First-principles data

formula, space group, functional, remark, E_f [eV per atom], expt.
orthorhombic Fe2Pd3Pt3, No. 42, LDA, doubtful: it includes the strain energy of another functional's geometry, -0.1, -
Zr2NiPtGe2, P-4m2, GGA-PBE, doubtful: it includes the strain energy of another functional's geometry, -0.9, -
tetragonal AgGaO2, No. 122, MACE-MPA-0 (machine-learned potential), -, -1.3, -
monoclinic TiNbC2, No. 10, GGA-PBEsol, -, -0.8, -
rhombohedral YZrCl2, No. 160, PET-OMat-S (machine-learned potential), doubtful: it includes the strain energy of another functional's geometry, -1.5, -
orthorhombic Fe2CoNi, No. 47, LDA, doubtful: it includes the strain energy of another functional's geometry, 0.1, -
orthorhombic TaNbN2, No. 26, PET-OMat-S (machine-learned potential), -, -0.8, -
wurtzite GaAs, P63mc, rSCAN, doubtful: it includes the strain energy of another functional's geometry, -0.5, GaAs (F-43m): formation enthalpy = -17 kcal/mol (298 K)
tetragonal Mo3WS12, No. 75, TPSS, doubtful: it includes the strain energy of another functional's geometry, -0.3, -
Al5InAs5P, Cm, MACE-MPA-0+D3(BJ) (machine-learned potential), -, -0.4, -
trigonal ScAlN2, No. 156, RPBE, doubtful: it includes the strain energy of another functional's geometry, -1.3, -
SiGeN2O, P21, MACE-MPA-0 (machine-learned potential), -, -1.2, -
orthorhombic TiAg3, No. 44, GGA-PBE, -, 0.1, -
C40 TaGe2, -, GGA-PBE, doubtful: it includes the strain energy of another functional's geometry, -0.2, -
MgSiO3, Imm2, WC, -, -2.7, "MgSiO3 (Pbca): formation enthalpy = -1546 kJ/mol, or -3.2037 eV/atom (298 K)"
trigonal AuCuSn2, No. 164, GGA-PBE, -, -0.1, -
MgCdS2, R3m, LDA, doubtful: it includes the strain energy of another functional's geometry, -1.0, -
rhombohedral Na2TiWO6, No. 146, GGA-PBE, -, -2.4, -
monoclinic Al5Sb2P2As, No. 5, GGA-PBE, -, -0.4, -
triclinic GaAl2PSbAs, No. 1, r²SCAN, -, -0.5, -
monoclinic MoPtS3Se, No. 6, r2SCAN+rVV10, doubtful: it includes the strain energy of another functional's geometry, -0.5, -
monoclinic Sc2AlInGa2N6, No. 5, LDA, -, -1.1, -
monoclinic Sn2Pb5GeTe2Se6, No. 8, PET-MAD-S 1.6 (machine-learned potential), doubtful: it includes the strain energy of another functional's geometry, -0.5, -
rhombohedral La4Hf3TiO14, No. 166, GGA-PBE, -, -3.5, -